r²SCAN gives Mg31Zn8GeO40 (No. 83) a low-frequency dielectric constant of 18.7.

r²SCAN predicts that CeTh7O16 (No. 69) has a low-frequency dielectric constant of 22.0.

HSE gives H-type lanthanum disilicate a low-frequency dielectric constant of 14.1.

HSE gives V3(PO4)2 (vanadium(II) phosphate) (No. 14) a low-frequency dielectric constant of 5.5.

r²SCAN predicts that YSc3O6 (No. 11) has a low-frequency dielectric constant of 19.8.

r²SCAN gives AcTaO4 (No. 36) a low-frequency dielectric constant of 67.4.

r²SCAN predicts that LaSc(BO3)2 (No. 4) has a low-frequency dielectric constant of 17.0.

HSE gives PbNd6O4(PO4)4 (No. 2) a low-frequency dielectric constant of 20.3.